Simulation summary

crystal & symmetry & system & theory & remark & result \\
\hline
interstitial Ga atom in a-SiC:H with 42% H & - & charge 0, mean over cells' lowest sites & r2SCAN+rVV10 on r2SCAN geometries & not checked against measurements; the glass is a bond-switching model & solution energy relative to bulk Ga 1.70 eV; solution energy with a gas-phase Ga atom as reference -1.33 eV \\
cubic Al$_{3}$Sc & Pm-3m & B at a vacancy trap on the Al sublattice, B next to 4 Al and 4 Sc, including the vacancy's formation, B taken from B2H6 with release of H2, removed Al referred to the pure element & r2SCAN & not checked against measurements & dissolution energy neglecting zero-point vibrations 2.43 eV; ZPE-corrected solution energy 2.04 eV \\
Ti interstitial in a-Ti$_{42}$Si$_{8}$N$_{50}$ & - & relaxed from the largest voids, mean over sites & r2SCAN & not checked against measurements; a learned potential made the glass & solution energy relative to bulk Ti -1.55 eV \\
an extra Si atom in amorphous Ta50Si20N30 & - & relaxed from the largest voids, mean over sites & RPBE on r2SCAN geometries & not checked against measurements; a learned potential made the glass; the glass settled further at some sites & solution energy relative to bulk Si 0.62 eV \\
interstitial K solute atom in amorphous Si:H with c_H = 10 at.% & - & charge +1, Fermi level at mid-gap, mean over cells' lowest sites & DD-PBE0 on r2SCAN geometries & not checked against measurements; a learned potential made the glass; the glass settled further in some cells & solution energy with a gas-phase K atom as reference -1.96 eV \\
Si-rich a-SiN:H (13% H) containing one added Li atom & - & charge +1, Fermi level at mid-gap, mean over cells' lowest sites & PBEsol on r2SCAN geometries & not checked against measurements; the glass is a bond-switching model & solution energy relative to bulk Li -1.05 eV; solution energy with a gas-phase Li atom as reference -2.73 eV \\
orthorhombic NiSi & Pnma & manganese dopant on a silicon site & r2SCAN & not checked against measurements & solution energy of Mn relative to bulk Mn and bulk Si 0.80 eV \\
P-doped amorphous SiO2 (PSG) with eight Si atoms for every P atom (simulation cell Si$_{32}$P$_{4}$O$_{74}$) & - & one H2 molecule, at one cell's lowest site, centred 3.06 Å from the nearest atom of the undisturbed glass, closest contact H to O 2.70 Å & PBE0-D3(BJ) on r2SCAN+rVV10 geometries & not checked against measurements; the glass is a bond-switching model & insertion energy (from the gas phase, negative when bound) -0.15 eV \\
an extra Cu atom in amorphous SiOCN with 11% H & - & charge +1, Fermi level at mid-gap, mean over cells' lowest sites & PBEsol on r2SCAN geometries & not checked against measurements; the glass is a bond-switching model & solution energy relative to bulk Cu 1.97 eV; solution energy with a gas-phase Cu atom as reference -2.11 eV \\
W & Pm-3n & F trapped at a vacancy, the lowest of the inequivalent W sites, F next to 3 W, including the vacancy's formation, F taken from F2 gas & r2SCAN+rVV10 on rescaled r2SCAN geometries & not checked against measurements & dissolution energy neglecting zero-point vibrations 2.45 eV; ZPE-corrected solution energy (ZPE from r2SCAN) 2.48 eV \\
orthorhombic MoN & Pnma & silicon dopant on a nitrogen site, rich limits set by the pure elements or spontaneous vacancies, ignoring other compounds & r2SCAN & not checked against measurements; the perfect host can distort, which makes this less sure & Si impurity formation energy in the Mo-rich limit, referenced to bulk Si 3.37 eV; Si impurity formation energy in the N-rich limit, referenced to bulk Si 4.40 eV \\
hexagonal Ru & P6$_{3}$/mmc & chlorine in an interstitial position, most stable site, Cl next to 6 Ru, Cl taken from HCl with release of H2 & r2SCAN & not checked against measurements; the small cell strains the interstitial, raising its energy & dissolution energy neglecting zero-point vibrations 7.78 eV; ZPE-corrected solution energy 7.81 eV \\
an extra In atom in hydrogenated amorphous silicon nitride (SiN:H) with 20% H & - & charge +3, Fermi level at mid-gap, mean over cells' lowest sites & PBEsol on r2SCAN geometries & not checked against measurements; the glass is a bond-switching model; the guest binds to a flaw of the glass in some cells & solution energy relative to bulk In 4.70 eV; solution energy with a gas-phase In atom as reference 1.98 eV \\
OSG (SiCOH) with a Si-CH$_{2}$-Si to Si-O-Si ratio of 1:3 (Si$_{32}$C$_{16}$O$_{48}$H$_{32}$ cell) & - & one N2 molecule, at one cell's lowest site, centred 2.7 Å from the nearest atom of the undisturbed glass, closest contact N to H 2.58 Å & r2SCAN+rVV10 & not checked against measurements; the glass is a bond-switching model & insertion energy (from the gas phase, negative when bound) -0.27 eV; zero-point energy correction to the solution energy 0.02 eV \\
cubic Ta & Im-3m & C–vacancy complex, C next to 6 Ta, including the vacancy's formation, C taken from diamond & r2SCAN+rVV10 on rescaled r2SCAN geometries & not checked against measurements & dissolution energy neglecting zero-point vibrations 1.50 eV \\
La interstitial in a-SiO$_{2}$ & - & charge +1, Fermi level at mid-gap, mean over cells' lowest sites & r2SCAN+rVV10 on r2SCAN geometries & not checked against measurements; a learned potential made the glass & solution energy relative to bulk La -1.75 eV; solution energy with a gas-phase La atom as reference -5.96 eV \\